Computed values

Task: estimate the DFT-PBEsol result for LaAlTa2O8 (P2/m).
Answer: E_f -3.00 eV per atom

Q: What does optB86b-vdW give for monoclinic Ba4Zn3Bi3 (Cm, No. 8) (remark: doubtful: it includes the strain energy of another functional's geometry)?
A: The E_f is -0.53 eV per atom.

Task: estimate the DFT (r2SCAN) result for Ni6GeAs (P4/mmm).
Answer: E_f -0.19 eV per atom

Task: estimate the r2SCAN+rVV10+SOC result for monoclinic SnPtS2Te2 (P2/m, No. 10).
Answer: E_f -0.42 eV per atom